Simulation summary

Compound, System, Method, Remark, Result
"a 2-atom Sb cluster on a free monolayer of MoS2, with one top S in 16 missing", "lowest form found, unreacted with the surface", r²SCAN+rVV10, this method missed its lab check; each separated part has a vacancy of its own, "energy gain per atom on clustering of isolated adatoms (positive if clustering is favorable) -0.83 eV; binding energy of one atom to the rest of the adsorbed cluster, relative to an isolated adatom (positive if bound) -1.67 eV"
Mo_5 adsorbed on O-for-N substituted TiN(111) (the next N layer fully replaced by O), "minimum-energy configuration found, non-reacted with the surface", DFT-PBEsol, the same calculation in r2SCAN+rVV10 missed its lab check; an idealized termination, "energy gain per atom on clustering of isolated adatoms (positive if clustering is favorable) 0.57 eV; binding energy of one atom to the rest of the adsorbed cluster, relative to an isolated adatom (positive if bound) 0.95 eV; E/atom above the bulk metal 2.56 eV; per-atom atomisation energy of the adsorbed cluster into gas-phase atoms, leaving the clean slab 4.56 eV; energy required to break up into separate 3- and 2-atom clusters on the surface 2.78 eV"
a 3-atom Au cluster on Ta(110), "lowest form found, unreacted with the surface", RPBE, the same calculation in r2SCAN+rVV10 missed its lab check, "energy gain per atom on clustering of isolated adatoms (positive if clustering is favorable) -0.08 eV; binding energy of one atom to the rest of the adsorbed cluster, relative to an isolated adatom (positive if bound) -0.12 eV; E/atom above the bulk metal -1.14 eV; per-atom atomisation energy of the adsorbed cluster into gas-phase atoms, leaving the clean slab 3.59 eV"
a 3-atom Ag cluster on bare AlN(10-10), "lowest form found, unreacted with the surface", r²SCAN+rVV10, this method missed its lab check, "energy gain per atom on clustering of isolated adatoms (positive if clustering is favorable) 0.59 eV; binding energy of one atom to the rest of the adsorbed cluster, relative to an isolated adatom (positive if bound) 0.58 eV; E/atom above the bulk metal 0.91 eV; per-atom atomisation energy of the adsorbed cluster into gas-phase atoms, leaving the clean slab 2.27 eV"